Calculated properties

Within r2SCAN and r2SCAN+rVV10, hexagonal AgBiTeSe [P6_3mc] is found to have an electronic permittivity of 16.9, an ionic permittivity of 36.8, a refractive index of 4.11, a birefringence of 1.139, a reflectance below the gap of 0.370 and an electronic polarisability of 24.0 Å³ per formula unit.
Within HSE06, monoclinic Sr2PdScO6 [P2_1/c] is found to have an electronic permittivity of 14.2, a refractive index of 3.77, a birefringence of 0.721, a reflectance below the gap of 0.338 and an electronic polarisability of 24.6 Å³ per formula unit.
orthorhombic cobalt antimony sulfide (CoSbS) [Pbca] was studied in HSE06, where its electronic permittivity equals 16.1, its refractive index equals 4.01, its birefringence equals 0.082, its reflectance below the gap equals 0.361 and its electronic polarisability equals 10.0 Å³ per formula unit.
cubic LaRhTe [F-43m] was studied in HSE06, where its electronic permittivity equals 13.0, its refractive index equals 3.61, its birefringence equals 0.000, its reflectance below the gap equals 0.320 and its electronic polarisability equals 14.4 Å³ per formula unit.